According to DFT-PBEsol, a neutral phosphorus-on-indium antisite (P_{In}) (next to 4 As) in In2Al3PAs4 (P1) (30-atom simulation cell) has a theoretical maximum gap around the Fermi energy of 0.302 eV and a theoretical highest occupied to lowest unoccupied eigenvalue gap of 0.301 eV.
According to vdW-DF3-opt2, P substituting for As (next to 2 Al and 2 B) in AlBAs2 (P-4m2) (1 in 16) (remark: doubtful: it includes the strain energy of another functional's geometry) has an energy of substitution of -0.38 eV.